r2SCAN on HSE06 geometries gives a N_C-Vac_Si pair in 3C-silicon carbide (F-43m, no. 216) (3C polytype, charge 0, spin 3/2, about C3v symmetry, nucleus: Si with 4 C at 1.84 to 1.90 Å, 1.84 Å from the atom with the most spin, mean of 3 alike) (remark: a state with opposed spins is lower; not HSE06's ground state) a Voronoi atomic spin population ρ of 0.007 electrons.

HSE06 hybrid DFT predicts that the Cd_i defect in diamond cubic silicon (charge +1, spin 1/2, about Td symmetry, nucleus: Cd with 10 Si at 2.53 to 2.80 Å, part of the defect and with the most spin) (remark: this charge is never the stable one; probably depends on the cell's size) has a Voronoi atomic spin population ρ of 0.147 electrons, an integrated s spin density inside the atomic PAW sphere of 0.132 electrons and a p-orbital spin population in the atom's PAW sphere of 0.005 electrons.

r2SCAN on HSE06 geometries predicts that a F_i-H_i pair in m-hafnium oxide (charge +1, spin 1/2, about C1 symmetry, nucleus: Hf with 7 O at 2.04 to 2.24 Å, 4.25 Å from the atom with the most spin) has a Voronoi atomic spin population ρ of 0.006 electrons.

r2SCAN on HSE06 geometries predicts that the Y_Si defect in β-silicon nitride (charge -2, spin 1/2, about Cs symmetry, nucleus: Si with 4 N at 1.62 to 1.76 Å, 3.07 Å from the atom with the most spin, mean of 2 alike) (remark: this charge is never the stable one) has a Voronoi atomic spin population ρ of 0.013 electrons.

DD-PBE0 on HSE06 geometries predicts that a C_Si-Vac_Si pair in α-quartz silica (P3221, no. 154) (charge -3, spin 1/2, about C1 symmetry, nucleus: Si with 4 O at 1.60 to 1.62 Å, part of the defect, 4.0 Å from the atom with the most spin) (remark: HSE06, which gave the structure, may spread the hole too far) has a Voronoi atomic spin population ρ of 0.000 electrons.

HSE06 hybrid DFT predicts that the Vac_Sn defect in rutile tin dioxide (charge -2, spin 1, about Ci symmetry, nucleus: Sn with 6 O at 1.93 to 2.12 Å, 2.1 Å from the atom with the most spin, mean of 2 alike) (remark: this charge is never the stable one) has a Voronoi atomic spin population ρ of -0.005 electrons, an integrated s spin density inside the atomic PAW sphere of -0.004 electrons, a p-orbital spin population in the atom's PAW sphere of -0.007 electrons, a d-orbital spin population in the atom's PAW sphere of -0.001 electrons and a f-orbital spin population in the atom's PAW sphere of 0.002 electrons.

r2SCAN on HSE06 geometries gives a H_i-H_i pair in rutile titanium dioxide (P42/mnm, no. 136) (charge 0, spin 1, about C1 symmetry, nucleus: Ti with 6 O at 1.98 to 2.04 Å, with the most spin) a Voronoi atomic spin population ρ of 0.505 electrons.

DD-PBE0 on HSE06 geometries gives a Vac_As-H_i pair in zincblende gallium arsenide (F-43m, no. 216) (charge -1, spin 1/2, about C1 symmetry, nucleus: Ga with 1 H at 1.58 Å and 3 As at 2.44 to 2.47 Å, 3.92 Å from the atom with the most spin) (remark: this charge is never the stable one) a Voronoi atomic spin population ρ of 0.014 electrons.